Calculated properties

Formula & Case & Method & Remark & Result \\
\hline
single Ti adatom on suspended single-layer 1H-MoS$_2$ containing one S vacancy in its upper face, at 2% biaxial tension & as adsorbed, bottom-side approach & r2SCAN+rVV10 & this method missed its lab check & height above the sheet's mid-plane -2.57 Å \\
Re/GaS monolayer with one upper-face S monovacancy (one Re atom, no substrate) & at its energetically most favourable site & r2SCAN+rVV10 & - & height above the sheet's mid-plane 0.09 Å; Bader charge of Re -0.47 e; Hirshfeld moment of Re 0.59 μB; net spin moment 1 μB; shortest Re-Ga distance 2.41 Å; shortest Re-S distance 2.58 Å \\
Re/1T-PtS$_2$ monolayer with one upper-face S monovacancy (one Re atom, no substrate) & relaxed adsorption geometry, approach from above & r2SCAN+rVV10 & this method missed its lab check & height above the sheet's mid-plane 1.36 Å \\